Simulation summary

Q: What does HSE06-D3(BJ)//r2SCAN+rVV10 give for the reaction [C4H9S]* + ZnEt2 → Et* + [C4H9S]ZnEt (ZnEt2 = diethylzinc) at a full inhibitor layer of butanethiol (bound by BuSH + OH* → C4H9S* + H2O; 3.3 per nm²) on non-crystalline HfO₂ with 6.7 surface OH groups per square nanometer (slab cell with a surface area of 1.19 nm²) (remark: not checked against measurements; from a constrained structure, not a true saddle; one patch of a glass that a learned potential made; the constraint may raise the top)?
A: The transition-state energy (relative to the separated reactants) is -0.04 eV and the activation barrier (from the adsorbed state) is 0.64 eV.

Q: What does transition-state theory on rev-vdW-DF2//r2SCAN+rVV10 give for H2 adsorbed on amorphous SiO2 with 4.1 OH per nm², carrying the product of O-H* + Ru(EtCp)(NC4H4) → O-Ru(EtCp)* + pyrrole (1.45 nm² cell) (remark: not checked against measurements; one patch of a glass that a learned potential made; the precursor's own reaction is doubtful; the slab has a lower form)?
A: The Arrhenius activation energy of molecular desorption (250 °C) is 0.27 eV, the log10 of the rate constant of molecular desorption in s⁻¹ (150 °C) is 12.0, the log10 of the rate constant of molecular desorption in s⁻¹ (250 °C) is 12.6 and the log10 of the rate constant of molecular desorption in s⁻¹ (350 °C) is 13.0.

Task: estimate the transition-state theory on optB88-vdW//r2SCAN+rVV10 result for the reaction C2H5S* → C2H5* + S* at a full inhibitor layer of diethyl sulfide (bound by Et2S → C2H5S* + C2H5*; 2.2 per nm²) on bare TiN(100) surface (slab cell with a surface area of 1.78 nm²) (remark: r2SCAN+rVV10 missed its lab check on layers' densities and losses; the product can fall back, so it assumes a further step that takes 1 s; the products may lie far above their lowest places; the reference surface relaxed to a lower form; with estimated vibrations).
Answer: log10 of the net rate per site in s⁻¹, ignoring competing reactions (150 °C) -6.9, log10 of the net rate per site in s⁻¹, ignoring competing reactions (250 °C) -5.5, log10 of the net rate per site in s⁻¹, ignoring competing reactions (350 °C) -4.6 and log10 of the net rate per site in s⁻¹, ignoring competing reactions (450 °C) -4.0

Q: What does transition-state theory on rev-vdW-DF2//r2SCAN+rVV10 give for the reaction [C4H9S]* + Ta(NtBu)(NMe2)3 → NMe2* + [C4H9S]Ta(NtBu)(NMe2)2 (Ta(NtBu)(NMe2)3 = (tert-butylimido)tris(dimethylamido)tantalum) at a full inhibitor layer of butanethiol (bound by BuSH → C4H9S* + ½ H2; 6.1 per nm²) on clean tungsten (110) surface (lateral cell area 1.48 nm², under 10 Pa of gas) (remark: not checked against measurements; an inhibitor lifts off the surface, over an unknown barrier; from a constrained structure, not a true saddle; with estimated vibrations)?
A: The log10 of the rate constant of the reaction from the adsorbed state in s⁻¹ (250 °C) is -82.9.